Compound  Symmetry  Theory  Result
Ti2VMo5  I4/mmm  DFT-r2SCAN  imaginary part of the dielectric constant due to interband transitions at 3 eV 20; imaginary part of the dielectric constant due to interband transitions at 5 eV 14
Mg3Pt3In  R-3m  DFT-r2SCAN  imaginary part of the dielectric constant due to interband transitions at 0.5 eV 99; imaginary part of the dielectric constant due to interband transitions at 0.75 eV 58; imaginary part of the dielectric constant due to interband transitions at 1 eV 32; imaginary part of the dielectric constant due to interband transitions at 1.25 eV 21; imaginary part of the dielectric constant due to interband transitions at 1.5 eV 18; imaginary part of the dielectric constant due to interband transitions at 2 eV 13
Sr2Pt4AgAs3  P-4m2  DFT-r2SCAN  imaginary part of the dielectric constant due to interband transitions at 0.5 eV 24; imaginary part of the dielectric constant due to interband transitions at 0.75 eV 21; imaginary part of the dielectric constant due to interband transitions at 1 eV 20; imaginary part of the dielectric constant due to interband transitions at 1.25 eV 15; imaginary part of the dielectric constant due to interband transitions at 1.5 eV 13; imaginary part of the dielectric constant due to interband transitions at 2 eV 15
Sr3Au9Sn2  Immm  DFT-r2SCAN  imaginary part of the dielectric constant due to interband transitions at 3 eV 7.0; imaginary part of the dielectric constant due to interband transitions at 5 eV 5.3
Nb3Fe  Pm-3n  DFT-r2SCAN  imaginary part of the dielectric constant due to interband transitions at 3 eV 16; imaginary part of the dielectric constant due to interband transitions at 5 eV 11
Zr2FeIr  Fm-3m  DFT-r2SCAN  imaginary part of the dielectric constant due to interband transitions at 0.5 eV 52; imaginary part of the dielectric constant due to interband transitions at 0.75 eV 53; imaginary part of the dielectric constant due to interband transitions at 1 eV 32; imaginary part of the dielectric constant due to interband transitions at 1.25 eV 31; imaginary part of the dielectric constant due to interband transitions at 1.5 eV 28; imaginary part of the dielectric constant due to interband transitions at 2 eV 18
NbW2Cr  F-43m  DFT-r2SCAN  imaginary part of the dielectric constant due to interband transitions at 0.5 eV 55; imaginary part of the dielectric constant due to interband transitions at 0.75 eV 41; imaginary part of the dielectric constant due to interband transitions at 1 eV 41; imaginary part of the dielectric constant due to interband transitions at 1.25 eV 42; imaginary part of the dielectric constant due to interband transitions at 1.5 eV 28; imaginary part of the dielectric constant due to interband transitions at 2 eV 24
CaAlGe  Pnma  DFT-r2SCAN  imaginary part of the dielectric constant due to interband transitions at 3 eV 19; imaginary part of the dielectric constant due to interband transitions at 5 eV 6.4
ZrFe2P2  I4/mmm  DFT-r2SCAN  imaginary part of the dielectric constant due to interband transitions at 0.5 eV 39; imaginary part of the dielectric constant due to interband transitions at 0.75 eV 42; imaginary part of the dielectric constant due to interband transitions at 1 eV 33; imaginary part of the dielectric constant due to interband transitions at 1.25 eV 25; imaginary part of the dielectric constant due to interband transitions at 1.5 eV 19; imaginary part of the dielectric constant due to interband transitions at 2 eV 14
ordered Pt2Sn0.5Ge0.5  C2/c  DFT-r2SCAN  imaginary part of the dielectric constant due to interband transitions at 0.5 eV 52; imaginary part of the dielectric constant due to interband transitions at 0.75 eV 42; imaginary part of the dielectric constant due to interband transitions at 1 eV 35; imaginary part of the dielectric constant due to interband transitions at 1.25 eV 30; imaginary part of the dielectric constant due to interband transitions at 1.5 eV 28; imaginary part of the dielectric constant due to interband transitions at 2 eV 20
CaAg4Al8  I4/mmm  DFT-r2SCAN  imaginary part of the dielectric constant due to interband transitions at 0.5 eV 81; imaginary part of the dielectric constant due to interband transitions at 0.75 eV 57; imaginary part of the dielectric constant due to interband transitions at 1 eV 45; imaginary part of the dielectric constant due to interband transitions at 1.25 eV 41; imaginary part of the dielectric constant due to interband transitions at 1.5 eV 44; imaginary part of the dielectric constant due to interband transitions at 2 eV 37
Sc2TaN3  Pnma  DFT-r2SCAN  imaginary part of the dielectric constant due to interband transitions at 0.5 eV 34; imaginary part of the dielectric constant due to interband transitions at 0.75 eV 33; imaginary part of the dielectric constant due to interband transitions at 1 eV 23; imaginary part of the dielectric constant due to interband transitions at 1.25 eV 9.7; imaginary part of the dielectric constant due to interband transitions at 1.5 eV 5.1; imaginary part of the dielectric constant due to interband transitions at 2 eV 2.1